| Compound | Space group | System | Theory | Remark | Result |
|---|---|---|---|---|---|
| Sr5Ag3 | Fmmm | neutral interstitial strontium, supercell of 32 atoms | hybrid DFT (HSE06) | - | density of states N(E) averaged over approximately E_F ± 0.4 eV 0.618 states/eV per atom |
| Zr2VS4Te2 | - | two-dimensional structure | hybrid DFT (HSE06) | - | density of states N(E) averaged over approximately E_F ± 0.4 eV 0.179 states/eV per atom; near-E_F spin polarization 35.73 %; maximum local spin moment 1.739 Bohr magnetons |
| Nb4Mo5 | I4/mmm | hafnium at the niobium position, 1/12 substitution | DFT (r2SCAN) | - | density of states N(E) averaged over approximately E_F ± 0.4 eV 0.615 states/eV per atom |
| Ge3Si8C | Cm | - | TM | - | density of states N(E) averaged over approximately E_F ± 0.4 eV 0.077 states/eV per atom |
| Pt3Cu2Al2 | R3m | silver at the platinum position (next to 3 Al, 3 Cu and 6 Pt), with 16.7% silver | BEEF-vdW | - | density of states N(E) averaged over approximately E_F ± 0.4 eV 0.431 states/eV per atom |
| ScNbCo4 | F-43m | neutral oxygen interstitial, supercell of 24 atoms | vdW-DF-cx | - | density of states N(E) averaged over approximately E_F ± 0.4 eV 1.250 states/eV per atom |
| NbPtCu4 | F-43m | neutral platinum monovacancy, supercell of 24 atoms | rSCAN | doubtful: the average over energy may be far from the value at the Fermi level itself, and can even change the other way | density of states N(E) averaged over approximately E_F ± 0.4 eV 0.506 states/eV per atom |
| Ta3W3Mo | R3m | vanadium at the molybdenum position, 1/4 substitution | hybrid DFT (HSE06) | - | density of states N(E) averaged over approximately E_F ± 0.4 eV 0.574 states/eV per atom |
| Ag5Cu2 | I4/mmm | Li substituting for Ag (site 3 of 3), 1 in 25 | DFT (PBEsol) | - | density of states N(E) averaged over approximately E_F ± 0.4 eV 0.277 states/eV per atom |
| Pd5AuIn3 | P63/mcm | neutral Au vacancy, 36-atom cell | AM05 | - | density of states N(E) averaged over approximately E_F ± 0.4 eV 0.364 states/eV per atom |
| Zr3Ti5N8 | R-3m | O substituting for N (site 1 of 4), 12.5% O | hybrid DFT (HSE06) | - | density of states N(E) averaged over approximately E_F ± 0.4 eV 0.320 states/eV per atom |
| Ca2Pt3Cu | R-3m | - | WC | - | density of states N(E) averaged over approximately E_F ± 0.4 eV 0.507 states/eV per atom |